Computed values

At the DFT-r2SCAN level, LiAg2GaF6 (P2_1/c, #14) shows a fluorine 2p occupation number per atom of 5.6 and an occupied F 2p band center relative to the valence band maximum of -3.64 eV.

At the r2SCAN shifted to the HSE06 gap + SOC level, LuBiO3 (Pnma, #62) shows an absorption threshold for vertical transitions at α = 1 μm⁻¹ of 3.76 eV, a calculated blueshift of the absorption onset from the bandgap of 0.25 eV, an absorption threshold for vertical transitions at α = 10 μm⁻¹ of 3.89 eV, a 589 nm absorption coefficient due to k-conserving transitions of 0.00 per μm and a maximum theoretical PV efficiency for a 0.5-micrometer-thick absorber (direct absorption only) of 0.5 %.

According to DFT-r2SCAN, the 237Np Mössbauer resonance in CsIn2NpBr6 (R3, #146) has a Np Mössbauer shift δ (w.r.t. NpAl2) of 29 mm/s.

At the DFT-r2SCAN level, MgIn (C2/m, #12) shows a spectral extent of optical hyperbolicity of 0.00 eV and a ⟨ε_2^inter⟩ (800–2500 nm) of 42.

According to DFT-r2SCAN, YZr3 (Cmcm, #63) has a shortest Zr–Zr bond length of 3.22 Å and an Y–Zr nearest-neighbor distance of 3.26 Å.

According to DFT-r2SCAN, Pd3CuZn6 (P2_1/m, #11) has a palladium 4d occupation number per atom of 9.6, a centre of gravity of the occupied Pd 4d states with respect to the Fermi energy of -3.38 eV, a copper 3d occupation number per atom of 9.8, a centre of gravity of the occupied Cu 3d states with respect to the Fermi energy of -3.23 eV, a zinc 3d occupation number per atom of 10 and a centre of gravity of the occupied Zn 3d states with respect to the Fermi energy of -7.65 eV.

At the r2SCAN+rVV10 level, BiIn4SnSe8 (R3m, #160) shows a CIE L* of 61, a CIELAB a* of -2, a b* value of -8 and a chroma in the CIE L*a*b* colour space of 8.

At the DFT-r2SCAN level, Cs2SrV2O7 (C2/c) shows a cesium 5p occupation number per atom of 5.9, an occupied Cs 5p band center relative to the valence band maximum of -6.21 eV, a vanadium 3d occupation number per atom of 3.0, an occupied V 3d band center relative to the valence band maximum of -2.57 eV, an oxygen 2p occupation number per atom of 4.9 and an occupied O 2p band center relative to the valence band maximum of -1.51 eV.